wurtzite Al0.67Sc0.33N(0001) capacitor with short-circuited Al(001) electrodes, single-domain film of 8 cation layers, minority cations ordered in zigzag chains, sharp interfaces, fcc Al electrodes strained to the film lattice by r²SCAN+rVV10 (remark: not checked against measurements; an electrode reconstructed) => out-of-plane electric field in the film (negative if it opposes the polarization) 3.7 MV/cm
zero-bias MIM junction of FE Hf0.5Zr0.5O2(001) (Pca2_1) with W(110) on both sides, 8-cation-layer monodomain film, cation-ordered, sharp interfaces, bcc W electrodes strained to the film lattice, 1/6 excess O per terminal cation at the top interface, P referenced to cubic fluorite and directed away from the top electrode by RPBE on r²SCAN+rVV10 geometries (remark: not checked against measurements) => out-of-plane electric field in the film (negative if it opposes the polarization) 1.5 MV/cm
wurtzite ZnO(0001) capacitor with short-circuited Al(111) electrodes, 8 cation planes thick, fcc Al strained to fit the film, single domain by RPBE on r²SCAN+rVV10 geometries (remark: not checked against measurements; an electrode reconstructed; an interface reacted; sensitive to the k-mesh; carriers spilled into the film in r2SCAN+rVV10, so barriers and fields reflect a pinned band edge, not the interface) => out-of-plane electric field in the film (negative if it opposes the polarization) 0.3 MV/cm
a shorted capacitor of polar (Pca21) Hf0.5Zr0.5O2 (001) between Cu(110) electrodes, 8 cation planes thick, ordered alloy, fcc Cu strained to fit the film, abrupt single-domain model, polarization counted from cubic fluorite by LDA on r²SCAN+rVV10 geometries (remark: not checked against measurements) => out-of-plane electric field in the film (negative if it opposes the polarization) 0.5 MV/cm